{"compound": "Co4NiCu3 intermetallic", "space_group": "#166", "system": "neutral vacancy on the Co sublattice (next to 6 Co and 6 Cu), vs. pure elements, 32 atoms/cell", "method": "DFT (PBEsol)", "defect formation enthalpy ΔHf [eV]": 1.51}
{"compound": "ordered W0.5Mo0.5CuAl4", "space_group": "#149", "system": "neutral B in an interstitial position, vs. pure elements, 36 atoms/cell", "method": "PET-OMAD-S (machine-learned potential)", "defect formation enthalpy ΔHf [eV]": 0.60}
{"compound": "cobalt palladium silicide CoPdSi", "space_group": "#129", "system": "neutral Si antisite on the Pd site, vs. pure elements, 24 atoms/cell", "method": "vdW-DF3-opt1", "defect formation enthalpy ΔHf [eV]": 1.19}
{"compound": "ordered Hf0.5Zr0.5Ge", "space_group": "#166", "system": "neutral vacancy on the Ge sublattice, vs. pure elements, 52 atoms/cell", "method": "HSE06 hybrid DFT", "remark": "doubtful: it includes the strain energy of another functional's geometry", "defect formation enthalpy ΔHf [eV]": 2.59}
{"compound": "Ba3PdSn3 intermetallic", "space_group": "#2", "system": "neutral H in an interstitial position, vs. pure elements, 28 atoms/cell", "method": "PET-OMAD-S (machine-learned potential)", "defect formation enthalpy ΔHf [eV]": -0.32}
{"compound": "Hf6VSb2", "space_group": "P31m", "system": "neutral Hf vacancy (14-fold site), 27-atom cell, from the pure elements", "method": "r2SCAN meta-GGA", "defect formation enthalpy ΔHf [eV]": 0.98}
{"compound": "lanthanum nickel platinum oxide La2NiPtO6", "space_group": "#12", "system": "neutral H in an interstitial position, vs. pure elements, 30 atoms/cell", "method": "r2SCAN+rVV10", "remark": "not the ground state; doubtful: it includes the strain energy of another functional's geometry", "defect formation enthalpy ΔHf [eV]": 1.21}
{"compound": "Fe5Al2 intermetallic", "space_group": "#166", "system": "neutral C in an interstitial position, 28-atom host supercell, Fe-rich regime", "method": "r2SCAN meta-GGA", "defect formation enthalpy ΔHf [eV]": 1.37}
{"compound": "magnesium vanadium gallium carbide MgV4GaC2", "space_group": "#187", "system": "neutral vacancy on the C sublattice, vs. pure elements, 32 atoms/cell", "method": "r2SCAN meta-GGA", "defect formation enthalpy ΔHf [eV]": 3.11}
{"compound": "titanium tin platinum selenide TiSn2PtSe8", "space_group": "#10", "system": "neutral Pt antisite on the Se site (next to 2 Sn and 1 Ti), vs. pure elements, 24 atoms/cell", "method": "rev-vdW-DF2", "remark": "doubtful: it includes the strain energy of another functional's geometry", "defect formation enthalpy ΔHf [eV]": 0.81}
{"compound": "strontium palladium fluoride SrPdF6", "space_group": "#148", "system": "neutral H in an interstitial position, vs. pure elements, 32 atoms/cell", "method": "SevenNet-0 (machine-learned potential)", "defect formation enthalpy ΔHf [eV]": -1.37}
{"compound": "Ta2NbC3", "space_group": "P-3m1", "system": "neutral C vacancy (site 3 of 3), 48-atom cell, from the pure elements", "method": "HSE06 hybrid DFT", "remark": "doubtful: it includes the strain energy of another functional's geometry", "defect formation enthalpy ΔHf [eV]": 0.54}
{"compound": "Sr2PtPd3Ga4", "space_group": "P-4m2", "system": "neutral Pd vacancy (4-fold site), 30-atom cell, from the pure elements", "method": "DFT (PBEsol)", "defect formation enthalpy ΔHf [eV]": 1.14}
{"compound": "cesium barium tin telluride Cs2BaSn2Te4", "space_group": "#12", "system": "neutral vacancy on the Te sublattice (7-fold site), vs. pure elements, 27 atoms/cell", "method": "r2SCAN+D3(BJ)-ATM", "defect formation enthalpy ΔHf [eV]": 2.37}
{"compound": "tantalum rhenium selenide Ta3ReSe8", "space_group": "#44", "system": "neutral vacancy on the Se sublattice (site 3 of 4), vs. pure elements, 24 atoms/cell", "method": "optPBE-vdW", "remark": "doubtful: it includes the strain energy of another functional's geometry", "defect formation enthalpy ΔHf [eV]": 2.39}
{"compound": "Sn3Ge3Se5Te", "space_group": "#156", "system": "neutral Ge antisite on the Sn site (site 2 of 3), vs. pure elements, 36 atoms/cell", "method": "MACE-MPA-0 (machine-learned potential)", "defect formation enthalpy ΔHf [eV]": 0.42}
{"compound": "palladium fluoride PdF5", "space_group": "#15", "system": "neutral vacancy on the F sublattice (site 3 of 3), 36-atom host supercell, Pd-rich regime", "method": "rVV10", "defect formation enthalpy ΔHf [eV]": 0.04}
{"compound": "Y3PdNiCuAl3", "space_group": "#143", "system": "neutral Pd antisite on the Al site, vs. pure elements, 27 atoms/cell", "method": "r2SCAN meta-GGA", "defect formation enthalpy ΔHf [eV]": -0.09}
{"compound": "tantalum niobium molybdenum silicide TaNb2Mo2Si10", "space_group": "#69", "system": "neutral vacancy on the Mo sublattice, vs. pure elements, 45 atoms/cell", "method": "r2SCAN meta-GGA", "defect formation enthalpy ΔHf [eV]": 5.05}
{"compound": "Cu2Sb2Se5", "system": "neutral Se-on-Cu antisite in a sheet, 36-atom cell, from the pure elements", "method": "r2SCAN+SOC", "remark": "doubtful: it includes the strain energy of another functional's geometry", "defect formation enthalpy ΔHf [eV]": 0.93}
{"compound": "Hf2WCr3 intermetallic", "space_group": "#166", "system": "neutral vacancy on the Cr sublattice, vs. pure elements, 24 atoms/cell", "method": "r2SCAN meta-GGA", "defect formation enthalpy ΔHf [eV]": 3.58}
{"compound": "Sr4BiTe3", "space_group": "Pm-3m", "system": "neutral Bi-on-Sr antisite (next to 6 Te), 32-atom cell, from the pure elements", "method": "r2SCAN meta-GGA", "defect formation enthalpy ΔHf [eV]": 3.60}
{"compound": "Hf5Te8", "space_group": "C2/m", "system": "neutral Hf vacancy (site 3 of 3), 26-atom cell, Hf-rich", "method": "OFR2", "remark": "doubtful: it includes the strain energy of another functional's geometry", "defect formation enthalpy ΔHf [eV]": 1.61}
{"compound": "Zr3TaWC5", "space_group": "Cm", "system": "neutral Ta-on-Zr antisite (site 3 of 3), 30-atom cell, from the pure elements", "method": "optPBE-vdW", "remark": "doubtful: it includes the strain energy of another functional's geometry", "defect formation enthalpy ΔHf [eV]": 0.45}
{"compound": "Ir2AuZn3 intermetallic", "space_group": "#65", "system": "neutral Au antisite on the Ir site, vs. pure elements, 24 atoms/cell", "method": "r2SCAN meta-GGA", "defect formation enthalpy ΔHf [eV]": 0.34}
{"compound": "BaLaBi", "space_group": "I4/mmm", "system": "neutral La interstitial, 30-atom cell, from the pure elements", "method": "OFR2", "remark": "doubtful: it includes the strain energy of another functional's geometry", "defect formation enthalpy ΔHf [eV]": 1.67}
{"compound": "La5Sn3Br", "space_group": "P63/mcm", "system": "neutral Sn vacancy, 36-atom cell, from the pure elements", "method": "r2SCAN meta-GGA", "defect formation enthalpy ΔHf [eV]": 3.26}
{"compound": "RbH4VO2F4", "space_group": "#15", "system": "neutral H self-interstitial, vs. pure elements, 24 atoms/cell", "method": "HSE06 hybrid DFT", "remark": "doubtful: it includes the strain energy of another functional's geometry", "defect formation enthalpy ΔHf [eV]": 1.79}
{"compound": "rubidium sodium copper phosphide RbNaCuP", "space_group": "#11", "system": "neutral Cu antisite on the Na site, vs. pure elements, 32 atoms/cell", "method": "r2SCAN meta-GGA", "defect formation enthalpy ΔHf [eV]": 1.08}
{"compound": "magnesium iron chromium oxide MgFeCr4O8", "space_group": "#44", "system": "neutral H in an interstitial position, vs. pure elements, 28 atoms/cell", "method": "r2SCAN meta-GGA", "defect formation enthalpy ΔHf [eV]": 1.82}
{"compound": "MgZn3S2Te2", "space_group": "Pm", "system": "neutral Te vacancy (next to 1 Mg and 3 Zn), 32-atom cell, from the pure elements", "method": "HSE06 hybrid DFT", "remark": "doubtful: it includes the strain energy of another functional's geometry", "defect formation enthalpy ΔHf [eV]": 2.66}
{"compound": "Ba3Fe2BiO9", "space_group": "P-3m1", "system": "neutral Ba vacancy (site 1 of 2), 30-atom cell, from the pure elements", "method": "r2SCAN+rVV10", "remark": "doubtful: it includes the strain energy of another functional's geometry", "defect formation enthalpy ΔHf [eV]": 9.80}